Simulation summary

We ran transition-state theory on r2SCAN+rVV10 on (cyclopentadienyl)tris(dimethylamido)zirconium adsorbed on a full inhibitor layer of aniline (bound by aniline → C6H6N* + ½ H2; 2.0 per nm²) on W(110) (clean surface) (slab cell with a surface area of 1.48 nm²) (remark: not checked against measurements; its electronic state is in doubt; with estimated vibrations) and found that its Arrhenius activation energy of molecular desorption (250 °C) is 1.00 eV, its log10 of the prefactor of molecular desorption in s⁻¹ (250 °C) is 19.0, its log10 of the rate constant of molecular desorption in s⁻¹ (150 °C) is 7.0, its log10 of the rate constant of molecular desorption in s⁻¹ (250 °C) is 9.3 and its log10 of the rate constant of molecular desorption in s⁻¹ (350 °C) is 10.9.
When a freestanding (010) thin film (t = 0.17 nm) of nickel monosilicide (Pnma) (thickness 1 ML, temperature 300 K, current direction [001]) is calculated with PBEsol on rescaled r2SCAN geometries (remark: not checked against measurements; as cut, the layer is separate chains rather than a bonded sheet; partly reconstructed from the ideal cut), the ballistic conductance per width is 2.17 G₀/nm, the ballistic conductance per cross-sectional area is 1.01 ×10¹⁵ S/m², the ratio to the bulk's ballistic conductance per area is 1.98 and the ratio to the bulk's conductivity (at the same constant relaxation time) is 1.30.